Compound  System  Functional  Result
HCO adsorbed on Rh(111) precovered with 3.0 CH2CHCH2 per nm²  1.01 nm² cell  rev-vdW-DF2  minimum adsorbate–surface C–Rh distance 2.06 Å; minimum adsorbate–surface O–Rh distance 2.09 Å; intramolecular C–H bond length of the adsorbed species 1.11 Å; intramolecular C–O bond length of the adsorbed species 1.30 Å
SiClCH2CHCH2 on Si-terminated RhSi(011) in the MnP structure, indexed with b < a < c  -  rev-vdW-DF2  minimum adsorbate–surface C–Rh distance 2.19 Å; minimum adsorbate–surface C–Si distance 1.93 Å; minimum adsorbate–surface Si–Rh distance 2.33 Å; longest carbon-carbon bond length in the adsorbate 1.53 Å; intramolecular C–Si bond length of the adsorbed species 1.90 Å; intramolecular Si–Cl bond length of the adsorbed species 2.12 Å